According to r²SCAN, GaP (F-43m) with C replacing 1.56% of the Ga atoms (3.9×10²⁰ cm⁻³) (periodic array of neutral dopants, at the undoped r2SCAN lattice) (remark: not checked against measurements) has a mean linear strain ε$_{lin}$ if the fixed-cell constraint were released of -0.271 %, a Δa/a per unit doping concentration of -7.04 Å3 and a calculated band gap change due to dopant-induced lattice strain alone of -0.014 eV.

According to r²SCAN+rVV10, substitutionally doped 2H-WS$_{2}$ (P63/mmc, Cl on S, site fraction 6.25%, N_Cl = 2.3×10²¹ cm⁻³) (bulk layered crystal, periodic array of neutral dopants, at the undoped r2SCAN+rVV10 lattice, site symmetry 3m) (remark: not checked against measurements; another form is close in energy, and other methods may prefer it; rough, as the carriers share unlike valleys) has a mean linear strain ε$_{lin}$ if the fixed-cell constraint were released of -0.024 %, a fractional change in the c lattice constant if the supercell were relaxed of 0.024 %, a strain normal to the c axis if the cell were allowed to relax of -0.048 %, a Δa/a per unit doping concentration of -0.10 Å3 and a calculated band gap change due to dopant-induced lattice strain alone of 0.002 eV.

At the r²SCAN level, InAlP2 (P-4m2) with Mg on 6.25% of the In sites (6.8×10²⁰ cm⁻³) (ordered alloy, periodic array of neutral dopants, at the undoped r2SCAN lattice) (remark: not checked against measurements) shows a mean linear strain ε$_{lin}$ if the fixed-cell constraint were released of -0.059 %, a fractional change in the c lattice constant if the supercell were relaxed of 0.326 %, a strain normal to the c axis if the cell were allowed to relax of -0.251 %, a Δa/a per unit doping concentration of -0.87 Å3 and a calculated band gap change due to dopant-induced lattice strain alone of -0.023 eV.

At the r²SCAN level, cubic SrTiO$_{3}$ (Pm-3m) with a 3.7% W fraction on the Ti sublattice (6.2×10²⁰ cm⁻³) (periodic array of neutral dopants, at the undoped r2SCAN lattice) (remark: not checked against measurements) shows a mean linear strain ε$_{lin}$ if the fixed-cell constraint were released of 0.110 %, a Δa/a per unit doping concentration of 1.77 Å3 and a calculated band gap change due to dopant-induced lattice strain alone of -0.007 eV.